Calculated properties

CaZn2 (110) (Imma, No. 74), Zn termination above Ca by DFT-r2SCAN => surface energy σ 1.06 J/m2
CoAl6 (001) (Cmcm, No. 63), half a plane of Al termination above Al by DFT-r2SCAN => surface energy σ 1.17 J/m2